DFT results

Formula  Symmetry  System  Theory  Remark  Result
rhombohedral Cd5SeTe4  R3m  biaxially strained by -1% in the (0001) plane  r2SCAN  -  lowest ω_opt(Γ) (< 0 if imaginary) 20.87 1/cm
KSnFI2  P21/m  +3% biaxial strain in the (001) plane, other dimensions held  SevenNet-l3i5+D3(BJ) (machine-learned potential)  doubtful: it relaxed to a cell whose proportions differ from the given one's by over 8%  lowest ω_opt(Γ) (< 0 if imaginary) 30.59 1/cm
trigonal lead tin zinc telluride Pb2Sn2ZnTe5  P3m1  -  r2SCAN  -  lowest ω_opt(Γ) (< 0 if imaginary) 22.63 1/cm
tetragonal Zn2SnGeN4  I-4  +1% [001] uniaxial strain  PBEsol  -  lowest ω_opt(Γ) (< 0 if imaginary) 149.3 1/cm; directionally averaged lattice thermal conductivity κL at room temperature 43.93 W m-1 K-1; 300 K lattice thermal conductivity (LTC) transverse to the c axis 42.87 W m-1 K-1; κL along the c axis at room temperature 46.06 W m-1 K-1; κl,avg (300 K, no isotope scattering) 47.83 W m-1 K-1
trigonal hafnium tin sulfide HfSnS4  P3m1  uniaxial ε_[1-100] = +4.5%, ε⊥ = 0  r2SCAN+D3(BJ)  -  lowest ω_opt(Γ) (< 0 if imaginary) 19.36 1/cm
Mo2Ti3Mn  R-3m  on the lattice of Ta2Ti3Mn  SevenNet-l3i5 (machine-learned potential)  -  lowest ω_opt(Γ) (< 0 if imaginary) 77.33 1/cm
monoclinic HfMnAu4 intermetallic  C2/m  shear strain of +4.5% between the [010] and [100] directions  PBEsol  -  lowest ω_opt(Γ) (< 0 if imaginary) 67.08 1/cm
tetragonal Al2GeS  I-42d  -  PBEsol  -  lowest ω_opt(Γ) (< 0 if imaginary) 87.60 1/cm; directionally averaged lattice thermal conductivity κL at room temperature 14.97 W m-1 K-1; 300 K lattice thermal conductivity (LTC) transverse to the c axis 15.01 W m-1 K-1; κL along the c axis at room temperature 14.88 W m-1 K-1; κl,avg (300 K, no isotope scattering) 15.51 W m-1 K-1
rhombohedral lithium titanium chloride Li2TiCl6  R-3  -  rev-vdW-DF2  -  lowest ω_opt(Γ) (< 0 if imaginary) 90.76 1/cm
monoclinic Ag10InSn intermetallic  C2/m  -  PET-OMat-S (machine-learned potential)  -  lowest ω_opt(Γ) (< 0 if imaginary) 54.65 1/cm
monoclinic magnesium zinc cadmium telluride MgZnCd2Te4  Cm  biaxially strained by +1.5% in the (010) plane  PBEsol  -  lowest ω_opt(Γ) (< 0 if imaginary) 31.46 1/cm
trigonal SiGe4C  P3m1  -  PET-MAD-S 1.6 (machine-learned potential)  -  lowest ω_opt(Γ) (< 0 if imaginary) 65.92 1/cm
rhombohedral Rb4SeTe  R-3m  -  PBEsol  -  lowest ω_opt(Γ) (< 0 if imaginary) 35.69 1/cm; average high-frequency dielectric constant 3.479; n_avg (long-wavelength limit, mean over directions) 1.865; birefringence Δn (ne − no) 0.001
In4S4TeSe  Imm2  -  r2SCAN  -  lowest ω_opt(Γ) (< 0 if imaginary) 35.62 1/cm; average high-frequency dielectric constant 4.966; n_avg (long-wavelength limit, mean over directions) 2.228
tetragonal PbSn4SeTe4  I4mm  biaxially strained by +3% in the (100) plane  PBEsol  -  lowest ω_opt(Γ) (< 0 if imaginary) -70.13 1/cm
LiVF6  C2/m  +2.4% uniaxial strain along [001], other dimensions held  r2SCAN+D3(BJ)  -  lowest ω_opt(Γ) (< 0 if imaginary) -33.63 1/cm; average high-frequency dielectric constant 2.438; n_avg (long-wavelength limit, mean over directions) 1.562
tetragonal TiSiC2  P-4m2  +1% [001] uniaxial strain  MACE-MPA-0 (machine-learned potential)  -  lowest ω_opt(Γ) (< 0 if imaginary) 115.8 1/cm
BeGaAlSe4  I-4  -  r2SCAN  -  lowest ω_opt(Γ) (< 0 if imaginary) 97.43 1/cm
monoclinic Ba4AsSe2Br  P2/m  in the Ba4AsSe2Cl lattice  HSE06  -  lowest ω_opt(Γ) (< 0 if imaginary) 50.25 1/cm
tetragonal Ti3RuCu4 intermetallic  P4/mmm  -  PBEsol  -  lowest ω_opt(Γ) (< 0 if imaginary) 92.68 1/cm
monoclinic lutetium vanadium sulfide LuVS4  C2/c  in the LuNbS4 lattice  r2SCAN  -  lowest ω_opt(Γ) (< 0 if imaginary) -54.97 1/cm
monoclinic magnesium cadmium oxide Mg3CdO4  C2/m  -  PBEsol  -  lowest ω_opt(Γ) (< 0 if imaginary) 140.1 1/cm; average high-frequency dielectric constant 3.870; n_avg (long-wavelength limit, mean over directions) 1.967
Al5P3AsSb  R3m  -  r2SCAN  -  lowest ω_opt(Γ) (< 0 if imaginary) 51.99 1/cm; 300 K lattice thermal conductivity (LTC) transverse to the c axis 42.27 W m-1 K-1
tetragonal PtNi5 intermetallic  P4/mmm  -  PBEsol  -  lowest ω_opt(Γ) (< 0 if imaginary) 90.34 1/cm
BaPd2Sn  R-3m  -  r2SCAN  -  lowest ω_opt(Γ) (< 0 if imaginary) 54.23 1/cm
In2Al2NP3  Amm2  -4.5% biaxial strain in the (001) plane  GFN1-xTB (tight binding)  -  lowest ω_opt(Γ) (< 0 if imaginary) -26.16 1/cm
monoclinic Ti2NbMo5 intermetallic  C2/m  -  MACE-MPA-0 (machine-learned potential)  -  lowest ω_opt(Γ) (< 0 if imaginary) 161.7 1/cm
trigonal RbLi5Bi2 intermetallic  P3m1  -  optB88-vdW  -  lowest ω_opt(Γ) (< 0 if imaginary) 20.84 1/cm
monoclinic Cd4Hg2Se2TeS3  C2  -  PBEsol  -  lowest ω_opt(Γ) (< 0 if imaginary) 19.97 1/cm
orthorhombic cesium copper fluoride CsCu2F3  Immm  -  PET-MAD-S 1.6 (machine-learned potential)  doubtful: it relaxed to a cell whose proportions differ from the given one's by over 8%  lowest ω_opt(Γ) (< 0 if imaginary) -53.74 1/cm
trigonal WTiS3Te  P3m1  -  rVV10  -  lowest ω_opt(Γ) (< 0 if imaginary) 28.42 1/cm
trigonal silver copper fluoride AgCuF6  P312  shear strain of +3.6% between the [11-20] and [1-100] directions  HSE06  -  lowest ω_opt(Γ) (< 0 if imaginary) 142.4 1/cm